DFT results

Calculations on YAl6 (space group P4/nbm) with HSE06 hybrid DFT yield a density of states within about 0.4 eV of the Fermi level of 0.223 states/eV per atom.
With HSE06 hybrid DFT, we obtain for Ge substituting for Ga (site 3 of 4) in Ga6PAs5 (space group Pmm2) (1 in 12) a computed widest gap near the Fermi level of 0.945 eV and a computed gap between filled and empty levels of 0.000 eV.
With HISS, we obtain for the marcasite-type osmium ditelluride (100) surface (10.5-Å-thick slab) a computed band gap of 0.0 eV.
With r2SCAN meta-GGA, we obtain for a neutral oxygen-site vacancy (site 1 of 2) in monoclinic Pb₂CoTeO₆ (space group C2/m, #12) (supercell size: 30 atoms) a computed widest gap near the Fermi level of 1.009 eV and a computed gap between filled and empty levels of 1.009 eV.
Calculations on the neutral vanadium self-interstitial in tetragonal Rb₂VCl₅Br (space group I4mm, #107) (supercell size: 36 atoms) with r2SCAN meta-GGA yield a spin polarisation near the Fermi level of 99.86 % and a net spin moment of the cell of 9 μB.
Calculations on the monoclinic MnAu₂Ag₆ (100) surface (space group C2/m, #12) (11.7-Å-thick slab) with PET-OMat-S (machine-learned potential) yield a surface energy of 0.9 J/m².
With r2SCAN meta-GGA, we obtain for a neutral arsenic-site vacancy (next to 2 Al, 1 Ga and 1 In) in orthorhombic In₃Ga₂Al₃As₈ (space group P222, #16) (supercell size: 32 atoms) (remark: doubtful) a net spin moment of the cell of 0.333 μB and a largest spin moment on one atom of 0.050 μB.
Calculations on triclinic ZrSe₂I₂ (space group P1̄, #2) with rev-vdW-DF2 yield a hole mass (harmonic mean over directions) of 0.906 m_e.
With SevenNet-0 (machine-learned potential), we obtain for a neutral fluorine-site vacancy (site 2 of 3) in triclinic MgAuF₅ (space group P1̄, #2) (28-atom supercell, elemental reference states) a defect formation energy of 2.1 eV.
With PBEsol+DMFT, we obtain for monoclinic Co₂PdAu₆ (space group C2/m, #12) a largest lasting moment of a d shell in the paramagnet of 1.879 μB and a largest instantaneous moment of a d shell of 1.968 μB.
With DFT-LDA, we obtain for the neutral nickel self-interstitial in tetragonal Co₅NiSe₈ (space group I4̄m2, #119) (28-atom supercell, elemental reference states) (remark: doubtful: it includes the strain energy of another functional's geometry) a defect formation energy of 0.1 eV.
Calculations on a two-dimensional structure of As₂Te₃ (arsenic tritelluride) with HSE06 hybrid DFT yield an ionization potential of 5.1 eV.
With DFT (PBEsol), we obtain for triclinic Li₆TaNbO₈ (space group P1̄, #2) an energy of formation of -2.5 eV per atom.
Calculations on InAl4PSb4 (space group I-4) with r2SCAN meta-GGA yield a mean electron mass of 0.31 electron masses.
Calculations on hexagonal BaPb₂Br₃I₃ (space group P6̄, #174) with DFT (PBEsol) (remark: doubtful) yield a mean electronic relative permittivity of 6.820 and a long-wavelength refractive index (mean over directions) of 2.611.
Calculations on tetragonal Y₂HfIr₃ (space group P4/mmm, #123) with r²SCAN+rVV10 (remark: doubtful) yield a density of states within about 0.4 eV of the Fermi level of 0.394 states/eV per atom.
Calculations on a neutral Co-on-Hf antisite in HfMnIr2Co2Al2 (space group P-4m2) (32-atom cell) with DFT (PBEsol) yield a density of states within about 0.4 eV of the Fermi level of 0.458 states/eV per atom, a spin polarisation near the Fermi level of 23.50 %, a net spin moment of the cell of 22.3 μB and a largest spin moment on one atom of 3.116 μB.
With PET-OMat-S (machine-learned potential), we obtain for monoclinic Ga₆PNAs₃Sb (space group Pm, #6) a transverse speed of sound in a polycrystal of 2.606 km/s and an elastic Debye temperature of 309.1 K.
With DFT (PBEsol), we obtain for a neutral Si-on-Ni antisite in Ca3Ni4Si4 (space group I-43m) (33-atom cell, from the pure elements) a defect formation energy of 1.0 eV.
With r²SCAN-L, we obtain for molybdenum replacing tantalum in orthorhombic Ta₂Pd (space group Fmmm, #69) (1 out of 18) a density of states within about 0.4 eV of the Fermi level of 0.741 states/eV per atom.
Calculations on the monoclinic YAl₃O₆ (001) surface (space group C2/c, #15) (10.2-Å-thick slab) with HSE12s yield a computed band gap of 5.6 eV.
With vdW-DF-cx, we obtain for tetragonal Ca₂Ir₄ZnGa₃ (space group P4̄m2, #115) a density of states within about 0.4 eV of the Fermi level of 0.388 states/eV per atom.
Calculations on the orthorhombic GaAl₂PAs₂ (001) surface (space group Immm, #71) (5.7-Å-thick slab) with r²SCAN+D3(BJ) (remark: doubtful: it includes the strain energy of another functional's geometry) yield a surface energy of 1.1 J/m².
With DFT (PBEsol), we obtain for a neutral Cu vacancy (site 2 of 4) in Pt5Cu4 (space group P1) (36-atom cell) a density of states within about 0.4 eV of the Fermi level of 0.842 states/eV per atom.
Calculations on the monoclinic Mg₂AgInS₄ (010) surface (space group Cm, #8) (8.1-Å-thick slab) with r²SCAN+D4 yield a surface energy of 0.6 J/m².
With HSE06 hybrid DFT, we obtain for triclinic Sc₁₀FeRu (space group P1̄, #2) an energy of formation of -0.1 eV per atom.
Calculations on triclinic CuZn₂WO₆ (space group P1, #1) with HSE06 hybrid DFT yield a computed widest gap near the Fermi level of 3.137 eV, a computed gap between filled and empty levels of 3.137 eV and a largest spin moment on one atom of 0.756 μB.
Calculations on triclinic Sc₁₁Ti₂Cu₁₃O₂₆ (space group P1̄, #2) (closely spaced dopants) with MACE-MPA-0+D3(BJ) (machine-learned potential) (remark: doubtful: the cells may differ in a second way, such as a distortion that only some of them made, so their differences needn't come from the stated change) yield an interaction energy of the pair (negative for attraction) of 0.384 eV.
Calculations on monoclinic Mg₂HfZr₃N₆ (space group C2/m, #12) with r2SCAN meta-GGA yield a lattice constant a of 5.527 Å, a lattice constant b of 9.574 Å, a lattice constant c of 5.520 Å, a density of 7.052 g/cm³, a mean distance to the nearest neighbour of 2.240 Å and a β of the conventional cell of 109.4 °.
With PET-OMAD-S (machine-learned potential), we obtain for hexagonal Hf₆GaBi₂ (space group P6̄2m, #189) a volume of 21 Å³ per atom.
With DFT (PBEsol), we obtain for the α-yttrium sulfide fluoride (100) surface (space group P4/nmm, #129) (3.7-Å-thick slab) a surface energy of 0.5 J/m².
Calculations on a neutral La vacancy in BaLaPd2As2 (space group P-3m1) (24-atom cell, from the pure elements) with vdW-DF-cx (remark: doubtful: it includes the strain energy of another functional's geometry) yield a defect formation energy of 6.0 eV.